diamond(111) with one C–H bond at each surface C atom, those unreacted C-H bonds that were held in place (12 per cell) around the step C-H* + SiMe3(NMe2) → C-SiMe3* + HNMe2, 0.9 nm² surface cell by finite-field PBEsol (remark: not checked against measurements; the product may have lower forms; each bond is taken as a local mode) -> summed infrared intensity of their stretches (after the step, field normal to the surface) 119 km/mol
β-Si3N4(10-10) with 4.5 NH2 and 4.5 NH per nm², those unreacted N-H bonds that were held in place (8 per cell) around the step N-H* + Hf(NMe2)4 → N-Hf(NMe2)3* + HNMe2, 1.3 nm² cell by finite-field PBEsol (remark: not checked against measurements; each bond is taken as a local mode) -> summed infrared intensity of their stretches (before the step, field normal to the surface) 15 km/mol
amorphous SiO2 with a surface OH density of 4.1 nm⁻², those unreacted O-H bonds that were held in place (2 per cell) around the step O-H* + (O)2MoCl3* → (O)3MoCl2* + HCl (earlier: MoCl5 binds at O-H and loses Cl as HCl, then the grafted group loses Cl as HCl to another O-H), 1.5 nm² surface cell by finite-field PBEsol (remark: not checked against measurements; one small patch, and a learned potential made the glass; the product may have lower forms; each bond is taken as a local mode) -> summed infrared intensity of their stretches (after the step, field normal to the surface) 64 km/mol
hydroxylated α-Al2O3(0001) with a bridging OH density of 15.3 nm⁻², those unreacted O-H bonds that were held in place (15 per cell) around the step O-SiMe3* + Al2Me6 → O-Al2Me5* + SiMe4 (earlier: SiMe3(NMe2) binds at O-H and loses NMe2 as HNMe2), 1.4 nm² surface cell by finite-field PBEsol (remark: not checked against measurements; the product may have lower forms; each bond is taken as a local mode) -> summed infrared intensity of their stretches (after the step, field normal to the surface) 131 km/mol
4H-SiC(0001) slab with one OH adsorbed on every first-layer Si atom, those unreacted O-H bonds that were held in place (9 per cell) around the step O-H* + SiMe3(NMe2) → O-SiMe3* + HNMe2, 1.0 nm² surface cell by finite-field PBEsol (remark: not checked against measurements; an idealized termination; the product may have lower forms; each bond is taken as a local mode) -> summed infrared intensity of their stretches (after the step, field normal to the surface) 39 km/mol
germanium (100)-(2×1) surface with one SH group and one hydrogen atom per dimer and the groups lined up on one side of the row, those unreacted Ge-H bonds that were held in place (4 per cell) around the step S-H* + Hf(NMe2)4 → S-Hf(NMe2)3* + HNMe2, 1.3 nm² surface cell by finite-field PBEsol (remark: not checked against measurements; each bond is taken as a local mode) -> summed infrared intensity of their stretches (before the step, field normal to the surface) 36 km/mol
Si0.5Ge0.5(100) with OH on the Si atom and H on the Ge atom of every dimer, alternating sides along the row, those unreacted O-H bonds that were held in place (1 per cell) around the step O-H* + SiMe3(NMe2) → O-SiMe3* + HNMe2, 1.2 nm² surface cell by finite-field PBEsol (remark: not checked against measurements; one random arrangement of the alloy; the product may have lower forms; each bond is taken as a local mode) -> summed infrared intensity of their stretches (after the step, field normal to the surface) 12 km/mol
H-terminated Si(110) (apart from the reaction site), those unreacted Si-H bonds that were held in place (8 per cell) around the step SiH3* → SiH* + H2(g) (at two bonded surface atoms (Ge-SiH3 and Ge-H)), 1.3 nm² surface cell by finite-field PBEsol (remark: not checked against measurements; the product may have lower forms; each bond is taken as a local mode) -> summed infrared intensity of their stretches (after the step, field normal to the surface) 40 km/mol